| Compound | Space group | Case | Theory | Remark | Result |
|---|---|---|---|---|---|
| the reaction Ni(CH2CCH2)(Cp)* → Ni(Cp)* + CH2CCH2* on Si-terminated NiSi2(111) | - | - | harmonic transition-state theory on optB88-vdW//rev-vdW-DF2 | the same calculation in rev-vdW-DF2 missed its lab check on barriers; the barrier may be far too high, as the path may not begin at the reactant's lowest pose | log10 of the forward rate constant in s⁻¹ (200 °C) 7.5; log10 of the forward rate constant in s⁻¹ (300 °C) 8.5; log10 of the forward rate constant in s⁻¹ (400 °C) 9.2; log10 of the backward rate constant in s⁻¹ (300 °C, per site at unit coverages) 4.1 |
| 4H-carborundum | - | interstitial boron atom, total magnetization (μB): 0 for q = +1, 1 for q = 0, metastable minimum for q = +1 | HSE06 + one-dimensional multiphonon theory | one charge is never the lowest (negative U); from an extrapolated curve; other routes probably dominate; such values missed their lab check badly, and real capture can be far faster | direct multiphonon capture cross-section at 300 K (hole capture at charge 0) 4.2e-22 cm²; direct multiphonon capture cross-section at 150 K (hole capture at charge 0) 1.6e-22 cm²; direct multiphonon capture cross-section at 450 K (hole capture at charge 0) 1.8e-21 cm²; direct multiphonon capture coefficient at 300 K (hole capture at charge 0) 3.8e-15 cm³/s; activation energy of the capture cross-section near 300 K (hole capture at charge 0) 0.07 eV |
| amorphous In-Ga-Zn oxide (In:Ga:Zn = 1:1:4) | - | O atom (bonded to 2 In, 1 Ga and 1 Zn at 1.83 to 2.35 Å), defect-free, quenched sample 2 | r2SCAN | such values missed their lab check; a learned potential made the glass | quadrupole coupling C_Q of ¹⁷O -2.57 MHz; field-gradient asymmetry η 0.68 |
| scandium monosilicide (ScSi) | Cmcm, no. 63 | Sc-rich by 0.2 at.% | RPBE + transition-state theory with r²SCAN vibrations | the same calculation in r2SCAN missed its lab check on diffusion in compounds; a lower path may exist | Arrhenius activation energy at 300 °C of the net-transport (not tracer) diffusivity of Sc (along a) 3.02 eV; log10 of the net-transport (not tracer) diffusivity of Sc in cm²/s at 100 °C (along a) -43.6; log10 of the net-transport (not tracer) diffusivity of Sc in cm²/s at 300 °C (along a) -29.3; log10 of the net-transport (not tracer) diffusivity of Sc in cm²/s at 400 °C (along a) -25.4 |